Simulation summary

## Na4CrO5 (#79)
TASK results
calculated band gap: 1.6 eV

## K5Bi2As2 (#12)
G0W0 from r2SCAN results
lifetime of electrons at 2 eV by G0W0: 3.2 fs
inelastic mean free path of electrons at 2 eV by G0W0: 0.98 nm
inelastic mean free path of electrons at 5 eV by G0W0: 0.6 nm
lifetime of holes at 2 eV by G0W0: 1.1 fs
inelastic mean free path of holes at 2 eV by G0W0: 0.2 nm

## Mg4Pt2GaGe (P-6m2)
DFT-r2SCAN results
ratio of the second-greatest to the greatest of the three principal plasma energies: 1
share of sunlight that a flat surface absorbs: 45 %
transmittance of daylight through a film 10 nm thick: 28 %
plasmonic quality −ε1/ε2 at 633 nm: 0.00
reflectance at 633 nm: 56 %
contrast of the reflectance between polarisations at 633 nm: 10 points

## titanium orthosilicate (#141)
a calculation of effective masses (r2SCAN on HSE06's structure, without spin-orbit coupling) results
density-of-states mass of the electrons: 17.22 mₑ
density-of-states mass of the holes: 2.16 mₑ
mean hole mass: 1.95 mₑ
electrons' least distance to the next band, among the states near their edge: 0.00 eV
electron mass in the lightest direction: 4.72 mₑ
electron mass in the heaviest direction: 7.90 mₑ

## ZnSiAsP (#9)
TASK results
calculated excess of the least direct gap over the band gap in TASK: 0.00 eV

## CdAlSbS (#9)
r2SCAN+rVV10 results
net magnetic moment: 0.0 μB per atom

## LaAg4Ga2 (#65)
DFT-PBEsol results
density: 8.70 g/cm³
energy above competing phases: 14 meV/atom
states at Fermi level: 0.50 per eV per atom

## MgTi4O8 (#216), wavelength: 633, thickness: 10
PBEsol, from the optical spectrum results
plasma energy of the free electrons: 2.51 eV

## AuCrSe2 (R-3m)
DFT-r2SCAN results
density: 7.51 g/cm³
energy above competing phases: -7 meV/atom
cohesive energy: 3.55 eV/atom

## Ba2CuZn (#194)
phonons alone in r2SCAN, at 300 K results
mean free path of electrons at 300 K in r2SCAN, with any correction for spin-orbit coupling: 4.8 nm
phonon-limited resistivity at 300 K in r2SCAN, with any correction for spin-orbit coupling: 48.18 μΩ cm

## TbFe6Al6 (#71)
r2SCAN+DMFT at 600 K with a fixed double counting results
resistivity's change with a tenth of the assumed scattering rate: 7 %
paramagnet's power factor at 600 K by DMFT: 0.0 μW/(cm K²)
paramagnet's electronic thermal conductivity at 600 K by DMFT: 10.5 W/(m K)

## CdBeSe2 (#33)
DFT-r2SCAN results
net magnetic moment: 0.0 μB per atom

## SrAs2O6 (#162)
DFT-PBEsol results
bulk modulus: 119 GPa

## Ti5N4 (I4/m)
DFT-r2SCAN results
remark: the magnetic order is undecided
largest atomic moment: 0.15 μB
magnetisation: 0.00 T
size of the spin polarisation at Fermi level: 0.00 %
lead of parallel spins over the best other order: -2.8 meV per magnetic atom

## Cu2ZnSiTe2S2 (#1)
r2SCAN+rVV10 results
volume: 22 Å³ per atom

## CuGa3 (Immm)
DFT-r2SCAN results
resistivity at 300 K: 13 μΩ cm